DFT results

Formula & Symmetry & Theory & Result \\
\hline
monoclinic Co$_{6}$OF$_{11}$ & C2 & r2SCAN+U & Θ$_{CW}$ -179 K; magnon bandwidth W 39 meV \\
orthorhombic ZrPt & Cmcm & r²SCAN & average Zr Bader charge 1.80 e; average Pt Bader charge -1.80 e \\
monoclinic Pt$_{2}$AuAl$_{4}$ & C2/m & r²SCAN & atomic volume 17.2 Å^3/atom \\
cubic CaYRh$_{4}$ & F-43m & r²SCAN & atomic volume 17.6 Å^3/atom \\
Ta5Mo4 & P-3m1 & r²SCAN & tantalum 5d density of states at the Fermi energy per eV per tantalum atom 0.61; molybdenum 4d density of states at the Fermi energy per eV per molybdenum atom 0.72 \\
tetragonal LiPuOTe & P4/nmm & r²SCAN & density of states effective mass for electrons 4.5 mₑ; effective density of states for electrons at T = 300 K 2.4e+20 cm^-3; energy offset of the next same-spin conduction band 0.00 eV; ΔE from CBM to opposite-spin CBM 1.40 eV; hole effective mass 6.0 mₑ; effective hole mass for density of states calculations 4.4 mₑ \\
KNi2P2 & C2/m & r²SCAN & Ni quadrupolar coupling constant C$_{Q}$ (absolute value) 11.9 MHz; max. NQR freq. (Ni) 6.85 MHz; principal EFG component V$_{zz}$ at the P site 5.88 ×10²¹ V/m²; η$_{Q}$(P) 0.17 \\
monoclinic Ag$_{2}$CuP$_{4}$O$_{12}$ & C2/c & r2SCAN+U & E_above_hull 0.0 meV atom⁻¹; ρ$_{calc}$ 4.06 g/cc \\
tetragonal ordered Ta$_{0.5}$Nb$_{0.5}$W & P4/mmm & r²SCAN & density of states at the Fermi energy 0.70 per eV per atom \\
orthorhombic GdIrH$_{3}$ & Cmcm & r²SCAN & DOS(E$_{F}$) (with SOC) 0.08 per eV per atom \\
triclinic ordered SrHf$_{0.75}$Ti$_{0.25}$O$_{3}$ & P-1 & r²SCAN & average Sr Bader charge 1.62 e; average Hf Bader charge 2.68 e; average Ti Bader charge 2.36 e; average O Bader charge -1.41 e \\
orthorhombic In$_{4}$S$_{3}$ & Pnnm & r2SCAN+rVV10 & a-axis electron effective mass 0.22 mₑ; effective mass of electrons along the crystallographic b axis 0.23 mₑ; electron mass parallel to the c-axis 0.24 mₑ \\